Computed values

1. hexagonal CaCdOS (space group P63mc): DFT (r2SCAN) formation energy -1.9 eV/atom
2. InGaAl5Sb7 (space group R3m): DFT (r2SCAN) formation energy -0.3 eV/atom